Calculated properties

mBEEF predicts that MgHN [Ama2, #40] has a ΔHf of -0.71 eV/atom. DFT (PBEsol) predicts that La₃Ag₂Ga₄ [C2/m, #12] has a ΔHf of -0.57 eV/atom.